DFT results

GeSn$_8$C (space group R3m, rhombohedral); PBEsol; formation energy per atom 0.38 eV atom⁻¹
WNbAl$_{10}$ (space group P312, trigonal); HSE06; formation energy per atom -0.23 eV atom⁻¹